DFT results

Task: estimate the HSE06 hybrid DFT result for near-interface oxygen vacancy in a-Al₂O₃/a-SiO₂ (2.1 Å from interface 1 in a-Al₂O₃, coordinated by 3 Al) (remark: one site in one model; an unsure charge correction; a lower structure may be missing; this method missed its lab check).
Answer: thermodynamic charge-state transition energy (+2/0) measured from the valence band top of amorphous Al₂O₃ 3.87 eV, (+2/0) charge transition level below the CBM of amorphous Al₂O₃ 1.57 eV, thermodynamic charge-state transition energy (+2/0) measured from the valence band top of amorphous SiO₂ 4.39 eV and (+2/0) charge transition level below the CBM of amorphous SiO₂ 3.08 eV